Calculated properties

[DFT (r2SCAN)] substitutional F at the O site in amorphous InGaZnO4 quenched at 270 K/ps, at an O site originally bonded to Ga at 1.83 Å, Zn at 2.02 Å, In at 2.14 Å, In at 2.21 Å (remark: a learned potential made the glass; not checked against measurements; one site in one model): energy change on filling the oxygen vacancy from ½F2 (charge 0 before and +1 after, Fermi level at the conduction band edge, negative if favourable) = -4.64 eV, energy change on filling the oxygen vacancy from ½F2 (charge +2 before and +1 after, Fermi level at the conduction band edge, negative if favourable) = -4.45 eV